First-principles data

At the r2SCAN meta-GGA level, NiPtO₄ (space group P2/m) (remark: doubtful: it includes the strain energy of another functional's geometry) shows an energy of mixing from NiO2 and PtO2 in the P-3m1 structure of 26.86 meV/atom.

At the HSE12 level, NiPt₃O₈ (space group P3̄m1) (remark: doubtful: it includes the strain energy of another functional's geometry) shows an energy of mixing from NiO2 and PtO2 in the P-3m1 structure of 26.59 meV/atom.